Computed values

At the SevenNet-0 (machine-learned potential) level, Ir3Cr [P6_3/mmc, #194] shows a C44 of 65.66 GPa, a Hill-averaged Poisson ratio of 0.383, an isotropic aggregate VP of 4.644 km/s, a polycrystalline shear wave velocity of 2.020 km/s and a ΘD (elastic) of 282.8 K.
According to AM05, the ordered In0.5Ga0.5S0.25Te0.75(11-20) surface [R3m, #160] (10.4 Å film) has a calculated band gap of 0.00 eV.
At the DFT (LDA) level, CuRh2Mo [I4/mmm, #139] shows an electronic DOS in a window of about ±0.4 eV centered on the Fermi energy of 0.651 states/eV per atom.
At the DFT (PBEsol) level, the BeLiN(001) surface [P2_1/c, #14] (9.4 Å film) shows a surface formation energy of 2.60 J m-2.
According to HISS+SOC, the SnSrLi2Se4(100) surface [I-42m, #121] (3.5 Å film) has a calculated band gap of 3.12 eV.
At the DFT (r2SCAN) level, Sn incorporated on the Al sublattice in AlPtNb6 [Pm-3, #200] (1 in 4) shows an electronic DOS in a window of about ±0.4 eV centered on the Fermi energy of 1.103 states/eV per atom.
At the HSE12s level, the (10-11) surface of Pt2Ag3 [R-3m] (9.6 Å film) shows a calculated band gap of 0.00 eV.
According to DFT (LDA), Hf2Ta3VC6 [C2/m] has a calculated band gap of 0.00 eV.
According to PBEsol+D3, the Li2KAsBr6(11-20) surface [R-3, #148] (10.0 Å film) (remark: doubtful: it includes the strain energy of another functional's geometry) has a surface formation energy of 0.32 J m-2.
At the DFT (PBEsol) level, the RhMo2V3(110) surface [P4/mmm, #123] (6.4 Å film) shows a vacuum work function of 4.79 eV.
At the HSE12s level, a slab cut parallel to the (110) plane of RuWTa4 (about 9 Å thick, with Co for the outermost Ru) (remark: doubtful) shows an electronic DOS in a window of about ±0.2 eV centered on the Fermi energy of 0.537 states/eV per atom.
According to DFT (r2SCAN), K2TeI3Br [Fmm2, #42] has an enthalpy of formation of -1.20 eV per atom.